{"compound": "Bi2AgO3F", "space_group": "P21/m", "method": "r2SCAN+D4", "volume [Å³/atom]": 16.2}
{"compound": "In5Hf4Mg", "space_group": "P4/mmm", "system": "neutral interstitial O, 40-atom supercell, elemental reference states", "method": "r²SCAN", "formation energy [eV]": -3.87}
{"compound": "Ba5SrPd4Cd4", "space_group": "C2/m", "method": "PET-OMat-S (machine-learned potential)", "shear modulus (Hill average) [GPa]": 12.37, "Young's modulus (Hill average) [GPa]": 32.29, "highest zone-centre vibration of the computed cell [cm⁻¹]": 141.4, "energy of mixing from Ba3Pd2Cd2 and Sr3Pd2Cd2 in the Immm structure [meV/atom]": 7.153, "Poisson's ratio (Hill average)": 0.305, "longitudinal speed of sound in a polycrystal [km/s]": 2.729}
{"compound": "Co2SrGeN", "space_group": "Cmcm", "method": "r²SCAN", "lattice constant a [Å]": 3.914, "lattice constant b [Å]": 10.76, "lattice constant c [Å]": 6.794}
{"compound": "La2Mg3Ba", "space_group": "P4/mmm", "system": "(110) surface plane, 11.3 Å thick film", "method": "r²SCAN", "mean distance to the nearest neighbour [Å]": 3.399, "distance between the film's outermost nuclei [Å]": 9.510, "shortest distance between two atoms [Å]": 3.280}
{"compound": "Al4Ga2N3As3", "space_group": "P3m1", "system": "neutral missing Ga atom (4-fold site), 36-atom supercell, elemental reference states", "method": "PBEsol", "formation energy [eV]": -0.10}
{"compound": "Ti3Ir2NiInAl2", "space_group": "Amm2", "system": "(010) surface, 18.7 Å film", "method": "PBEsol", "work function [eV]": 4.39}
{"compound": "Ta3Co4Ge2Si2", "space_group": "Immm", "method": "HSE12s", "theoretical band gap [eV]": 0.00}